Simulation summary

Crystal & Case & Method & Remark & Energy of reactive adsorption from the gas phase, negative for exothermic adsorption [eV] \\
\hline
BF3 on clean Ti(0001) & coverage 0.84 per nm², reacted: split into BF2 (on Ti) and F (on Ti), 1 B-F bond opened & rev-vdW-DF2 & the same calculation in r2SCAN+rVV10 missed its lab check; the program warned about an electronic state; other products may be lower & -2.48 \\